Calculated properties

Q: What does vdW-DF2 give for Ti4AuIn3 (space group P4/mmm, tetragonal)?
A: The density of electronic states g(E) within roughly 0.2 eV on either side of the Fermi level is 1.022 states/eV per atom.

Task: estimate the LDA result for Hg2GePbBi4 (space group I-4, tetragonal).
Answer: density of electronic states g(E) within roughly 0.2 eV on either side of the Fermi level 0.250 states/eV per atom

Task: estimate the LDA result for ordered Ba0.5Ca0.5CdAg (space group P-3m1, trigonal).
Answer: density of electronic states g(E) within roughly 0.2 eV on either side of the Fermi level 0.627 states/eV per atom

Q: What does HSE06 give for SiAs (space group I4mm) (on the lattice of GeAs)?
A: The density of electronic states g(E) within roughly 0.2 eV on either side of the Fermi level is 0.195 states/eV per atom and the average electron speed at the Fermi level is 16.39 10⁵ m/s.

Q: What does rev-vdW-DF2 give for Lu2Zr2Ag (space group I4/mmm, tetragonal) (constrained to the Sc2Zr2Ag lattice)?
A: The density of electronic states g(E) within roughly 0.2 eV on either side of the Fermi level is 1.115 states/eV per atom.

Q: What does PBEsol give for Co3Si (space group P6_3/mmc, hexagonal) (under uniaxial strain of +2.4% in the [0001] direction)?
A: The density of electronic states g(E) within roughly 0.2 eV on either side of the Fermi level is 1.147 states/eV per atom, the strain energy Es is 7.814 meV atom⁻¹ and the uniaxial stress (tension positive) is 10.19 GPa.

Q: What does revTPSS give for TaWCN (space group Pmn21)?
A: The density of electronic states g(E) within roughly 0.2 eV on either side of the Fermi level is 0.281 states/eV per atom.

Task: estimate the r2SCAN result for Nb2Si (space group P6_3/mmc, hexagonal).
Answer: density of electronic states g(E) within roughly 0.2 eV on either side of the Fermi level 0.813 states/eV per atom, polarization-averaged intraband plasma energy 4.971 eV, in-plane Drude plasma frequency 5.002 eV, unscreened plasma frequency along c 4.909 eV, direction-averaged ρλ 9.514 10⁻¹⁶ Ω m² and basal-plane ρλ 8.586 10⁻¹⁶ Ω m²

Q: What does PBEsol give for Zr2Co2Ag (space group Immm, orthorhombic) (-0.75% (001) biaxial strain)?
A: The density of electronic states g(E) within roughly 0.2 eV on either side of the Fermi level is 0.907 states/eV per atom, the largest single-site spin moment (m_max) is 0.000 μB, the strain energy Es is 1.135 meV atom⁻¹, the average in-plane stress (tensile positive) is -1.714 GPa and the spin polarization P close to the Fermi level is -2.43 %.

Q: What does HSEsol give for TiPdAu (space group I4mm, tetragonal) (-1% (110) biaxial strain)?
A: The density of electronic states g(E) within roughly 0.2 eV on either side of the Fermi level is 0.325 states/eV per atom, the average electron speed at the Fermi level is 5.358 10⁵ m/s, the strain energy Es is 4.002 meV atom⁻¹ and the average in-plane stress (tensile positive) is -4.288 GPa.

Q: What does HSE06 give for Nb4B2SnSb (space group P-6m2, hexagonal) (constrained to the Nb4B2SnAs lattice)?
A: The density of electronic states g(E) within roughly 0.2 eV on either side of the Fermi level is 0.230 states/eV per atom.

Task: estimate the r2SCAN+SOC result for Zn2In3 (space group P-3m1).
Answer: density of electronic states g(E) within roughly 0.2 eV on either side of the Fermi level 0.383 states/eV per atom

Task: estimate the HSE06 result for TiTaInC (space group P-6m2) (on the lattice of TiVInC).
Answer: density of electronic states g(E) within roughly 0.2 eV on either side of the Fermi level 0.272 states/eV per atom

Task: estimate the TM result for L12 MnNi3 (space group Pm-3m, cubic) (under uniaxial strain of +1% in the [001] direction).
Answer: density of electronic states g(E) within roughly 0.2 eV on either side of the Fermi level 0.752 states/eV per atom, average electron speed at the Fermi level 3.274 10⁵ m/s, spin polarization P close to the Fermi level 9.33 %, largest single-site spin moment (m_max) 3.308 μB, strain energy Es 0.584 meV atom⁻¹ and uniaxial stress (tension positive) 1.966 GPa
When unstrained MnNi3 (Pm-3m) is measured, the ordered moment is 3.15 μB (for Mn, atomically ordered alloy, approximate value).

Task: estimate the LDA result for Ta5Pb (space group Cmmm, orthorhombic).
Answer: density of electronic states g(E) within roughly 0.2 eV on either side of the Fermi level 0.764 states/eV per atom

Task: estimate the optB88-vdW result for Sc2SiSe (space group P4/mmm, tetragonal).
Answer: density of electronic states g(E) within roughly 0.2 eV on either side of the Fermi level 0.245 states/eV per atom and average electron speed at the Fermi level 4.657 10⁵ m/s

Q: What does r2SCAN give for CoAl3 (space group P4/mmm, tetragonal) (constrained to the TiAl3 lattice)?
A: The density of electronic states g(E) within roughly 0.2 eV on either side of the Fermi level is 0.422 states/eV per atom, the average electron speed at the Fermi level is 6.611 10⁵ m/s, the polarization-averaged intraband plasma energy is 6.602 eV, the in-plane Drude plasma frequency is 6.778 eV, the unscreened plasma frequency along c is 6.234 eV and the direction-averaged ρλ is 9.817 10⁻¹⁶ Ω m².

Q: What does r2SCAN+SOC give for Ag3Al (space group R-3m, rhombohedral) (remark: doubtful)?
A: The density of electronic states g(E) within roughly 0.2 eV on either side of the Fermi level is 0.234 states/eV per atom and the average electron speed at the Fermi level is 10.42 10⁵ m/s.

Task: estimate the HSE06 result for MgPtPd2 (space group P4/mmm, tetragonal) (-1% (001) biaxial strain).
Answer: density of electronic states g(E) within roughly 0.2 eV on either side of the Fermi level 0.666 states/eV per atom, average electron speed at the Fermi level 4.798 10⁵ m/s, strain energy Es 1.257 meV atom⁻¹ and average in-plane stress (tensile positive) -1.372 GPa

Task: estimate the HSE06 result for WTiSiC3 (space group P3m1, trigonal).
Answer: density of electronic states g(E) within roughly 0.2 eV on either side of the Fermi level 0.285 states/eV per atom

Q: What does HSE06 give for HgAl2 (space group Fm-3m, cubic) (constrained to the AuAl2 lattice)?
A: The density of electronic states g(E) within roughly 0.2 eV on either side of the Fermi level is 0.196 states/eV per atom and the average electron speed at the Fermi level is 9.870 10⁵ m/s.

Q: What does LDA give for Ir2CuZn3 (space group Cmmm) (on the lattice of Ir2AuZn3)?
A: The density of electronic states g(E) within roughly 0.2 eV on either side of the Fermi level is 0.215 states/eV per atom.

Task: estimate the r2SCAN+SOC result for Ti4SiC2As (space group P-6m2, hexagonal).
Answer: density of electronic states g(E) within roughly 0.2 eV on either side of the Fermi level 0.395 states/eV per atom

Q: What does HSEsol+SOC give for La3In2 (space group Immm, orthorhombic) (-3.6% (010) biaxial strain)?
A: The density of electronic states g(E) within roughly 0.2 eV on either side of the Fermi level is 0.583 states/eV per atom, the strain energy Es is 21.79 meV atom⁻¹ and the average in-plane stress (tensile positive) is -3.244 GPa.

Task: estimate the rSCAN result for NbGa (space group Cmcm, orthorhombic) (remark: doubtful: the average over energy may be far from the value at the Fermi level itself, and can even change the other way).
Answer: density of electronic states g(E) within roughly 0.2 eV on either side of the Fermi level 0.247 states/eV per atom

Task: estimate the TM result for TaTi2InB (space group P4/mmm, tetragonal).
Answer: density of electronic states g(E) within roughly 0.2 eV on either side of the Fermi level 0.659 states/eV per atom

Q: What does r2SCAN-L give for ScTa3Zr2 (space group P-62m, hexagonal) (constrained to the ScHf3Zr2 lattice)?
A: The density of electronic states g(E) within roughly 0.2 eV on either side of the Fermi level is 1.313 states/eV per atom.

Task: estimate the HSE12s+SOC result for NbW2MoC4 (space group Cmm2, orthorhombic).
Answer: density of electronic states g(E) within roughly 0.2 eV on either side of the Fermi level 0.308 states/eV per atom

Task: estimate the HSE06 result for Y3Zr2N4 (space group P-3m1, trigonal).
Answer: density of electronic states g(E) within roughly 0.2 eV on either side of the Fermi level 0.333 states/eV per atom

Q: What does HSE06 give for MnPd5 (space group P-62m, hexagonal) (remark: not the ground state)?
A: The density of electronic states g(E) within roughly 0.2 eV on either side of the Fermi level is 0.524 states/eV per atom, the spin polarization P close to the Fermi level is -59.22 % and the largest single-site spin moment (m_max) is 4.505 μB.

Q: What does HSE06 give for Hf2TaCN2 (space group I4/mmm, tetragonal)?
A: The density of electronic states g(E) within roughly 0.2 eV on either side of the Fermi level is 0.213 states/eV per atom.

Q: What does r2SCAN give for V5Si (space group Cmmm, orthorhombic)?
A: The density of electronic states g(E) within roughly 0.2 eV on either side of the Fermi level is 0.839 states/eV per atom, the polarization-averaged intraband plasma energy is 3.372 eV and the direction-averaged ρλ is 13.20 10⁻¹⁶ Ω m².